DFT results

* protonolysis reaction TaF$_5$(g) + HBr(g) → TaBrF$_4$(g) + HF(g): PW6B95-D3(BJ)//ωB97X-D3(BJ) (remark: the same calculation in ωB97M-V missed its lab check on transition metals' reaction enthalpies) reaction enthalpy ΔH$_r$ (298 K) 31.1 kJ/mol
* low quartz SiO$_2$(10-10) with 7.6 vicinal silanols per square nanometre, etch step (*O)SiF3 + H2O(g) → *OH + SiF3(OH)(g) (H2O breaking the last Si-O back bond; once the site has reacted with 2 HF), cell area 1.31 nm²: r2SCAN+rVV10 Si-O distance at the transition state (a bond that the reaction forms) 1.78 Å, O-H distance at the transition state (a bond that the reaction forms) 1.15 Å, scissile O–H bond length in the transition structure 1.29 Å, scissile Si–O bond length in the transition structure 1.84 Å, lower bound on the imaginary frequency of the transition state 1013 cm-1